Computed values

FLi$_5$Mg$_3$MoO$_8$ [P31m, no. 157] was studied in r²SCAN, where its shear modulus equals 73 GPa and its Young's modulus equals 180 GPa.
CaCu$_2$ [P6/mmm, no. 191] was studied in r²SCAN, where its shear modulus equals 25 GPa and its Young's modulus equals 67 GPa.